{"formula": "Sn3Si5", "sg": "P-43m", "xc": "LAK", "reciprocal of the direction-averaged inverse hole effective mass [m₀]": 0.181}